Task: estimate the r²SCAN on r²SCAN+rVV10 geometries result for reacted SiH2I2 (split into H2ISi (on La and O) and I (on La)) on pristine hexagonal La2O3(0001) (at a coverage of 0.83/nm²) (remark: other products may be lower).
Answer: ΔE_vac (adsorbate-covered minus adsorbate-free surface) 0.71 eV

Task: estimate the HSE06 result for a Si vacancy near the Si2N2O/Si(001) interface (0.9 Å deep in the Si from interface 1, site with 2 N and 2 Si bonds) (remark: one site in one model; a nearby site is lower; a lower state of another sort isn't counted; includes a wider rearrangement of the stack; the carrier is trapped on other atoms nearby; its rebonding leaves an atom further out short of a bond; this method missed its lab check; includes rebonding).
Answer: unrelaxed charge transition level (+1 → +2, initial-state geometry) with respect to the valence band top of Si -0.23 eV, relaxation energy after the vertical transition from charge +1 to +2 0.39 eV and ΔQ (+2/+1) 5.8 amu^½ Å

Q: What does RPBE ΔSCF on r²SCAN+rVV10 geometries give for an O atom (in C5H7O2; bonded to C, and to Ir of the surface; O-C 1.26 Å, O-surface Ir 2.16 Å) of the adsorbed product of the step Cu(acac)2 → Cu(acac)* + acac* on adsorbate-free Ir (111) facet (at a coverage of 0.98/nm²) (remark: its lab check passed, but had no case like this; the product may have lower forms)?
A: The O 1s BE (vs. E_F, one-point calibration to experiment) is 530.98 eV.

Task: estimate the LDA result for o-ZrO2 (Pca2₁, polar) with 3.12% of O sites vacant and uncompensated (biaxially strained (0%) (001) film, Zr32O62 cell, single-domain reversal with O anions crossing the cation planes, through the Pbcm structure) (remark: not checked against measurements).
Answer: barrier height for polarization switching 104.7 meV per formula unit, energy of the switched state relative to the initial state, with the dopant sites unchanged 2.5 meV per formula unit and spontaneous polarisation along c, taken as half the switched charge 63.6 μC/cm²

Q: What does RPBE on r²SCAN geometries give for a recoiling N atom in BN (hexagonal BN structure, bonded to 3 B, 192-atom cell at 0 K, at r2SCAN+rVV10's lattice, kicked about 3° off [-1010], 3° from pointing at a bonded neighbour, on a line that passes 0.1 Å from the B atom 1.4 Å ahead, one trajectory after a recoil of 88.7 eV) (remark: not checked against measurements)?
A: The total formation energy of the relaxed residual defects is 10.30 eV.

Task: estimate the r²SCAN+rVV10 result for zinc blende AlN with Sr on 4.17% of the cation sites and Hf on 4.17% of the cation sites (stress-free, one quasi-random Al44Sr2Hf2N48 cell) (remark: not checked against measurements).
Answer: energy referenced to the wurtzite polymorph 74.3 meV per formula unit

Q: What does HSE06 give for a Ti_Ga center in ordered Ga0.875Al0.125As [F-43m] (site 24g of an ordered alloy, 4 As neighbours, ⟨d⟩ = 2.46 Å) (remark: this method missed its lab check on levels)?
A: The 0–0 transition energy for electron capture starting from charge state +1 is 1.16 eV.

Task: estimate the r²SCAN ΔSCF result for the (C_As–As_Ga) defect complex in GaAs (charge +1, atom: Ga with 1 C at 2.12 Å and 3 As at 2.50 to 2.52 Å, 2.1 Å from the defect) (remark: such values missed their lab check, which had only other elements; one k-point can split like atoms by about 0.3 eV).
Answer: change in gallium 2p binding energy from its perfect-crystal value 0.26 eV, initial-state contribution to the Ga 2p core-level shift relative to the perfect crystal 0.20 eV and final-state contribution to the Ga 2p core-level shift relative to the perfect crystal 0.06 eV

Q: What does DD-RSH-CAM give for a Mn_Al center in Al3YN4 [Cm] (ordered-alloy cell, site 2a, N coordination number 4, mean interatomic distance to these N atoms 1.95 Å)?
A: The nearest-neighbour Mn–N distance, charge state -1 is 2.09 angstrom and the displacement of Mn from the lattice site in charge state -1 is 0.05 angstrom.

Task: estimate the r²SCAN+rVV10 result for the Pt(111)/w-Al0.67Sc0.33N(0001)/Pt(111) capacitor in short circuit (8 cation planes thick, ordered alloy with zigzag chains of the rarer cation, fcc Pt strained to fit the film, abrupt single-domain model, with Nb in place of the metal of the electrode's first plane at its top interface, polarized away from the top interface, at the interface that the polarization points toward) (remark: not checked against measurements; an electrode reconstructed).
Answer: areal density of contacts between aluminum in the film and platinum in the electrode 10.9 per nm², shortest contact distance between film Al and electrode Pt atoms 2.50 angstrom, mean separation of film Al and electrode Pt atoms in contact across the interface 2.70 angstrom, areal density of contacts between scandium in the film and platinum in the electrode 14.5 per nm², shortest contact distance between film Sc and electrode Pt atoms 2.70 angstrom and mean separation of film Sc and electrode Pt atoms in contact across the interface 3.11 angstrom

Q: What does r2SCAN give for an isolated Mo atom dissolved in sp²-bonded a-BN (total cell charge 0, mean over cells of the lowest-energy site) (remark: not checked against measurements; the glass is a bond-switching model; the glass settled further in some cells)?
A: The formation energy in the Mo-rich limit (bulk Mo reference) is 2.78 eV and the E_sol (ref. free Mo atom) is -2.83 eV.

Task: estimate the r2SCAN result for diffusion of the pair of substitutional Mo and a vacancy on Al sites along the Σ3 (112)[1-10] symmetric tilt grain boundary in CsCl-type IrAl (remark: not checked against measurements; not relaxed in its magnetic state).
Answer: defect segregation energy, E_seg, from the IrAl bulk to the boundary (negative for attraction) -0.57 eV